DFT results

Calculations on AcCl6KPb (space group P42nm) with r²SCAN+rVV10 yield a number of electrons in occupied 5f states per Ac atom of 0.4, an occupied Ac 5f band center relative to the valence band maximum of -1.18 eV, a number of electrons in occupied 3p states per Cl atom of 5.5 and an occupied Cl 3p band center relative to the valence band maximum of -1.35 eV.
With r2SCAN, we obtain for Na(N2H4)2(BH4) (space group Cc) an average Bader volume of Na of 9.2 Å³, an average Bader volume of B of 4.0 Å³, an average Bader volume of N of 15.2 Å³ and an average Bader volume of H of 6.3 Å³.
Calculations on As4HfNi3PdTiZr (space group Pm) with r2SCAN yield a V/N of 16 Å^3/atom.
Calculations on C6H10O3 (space group P32) with r²SCAN+rVV10 yield an average Bader volume of C of 7.5 Å³, an average Bader volume of H of 6.3 Å³ and an average Bader volume of O of 16.1 Å³.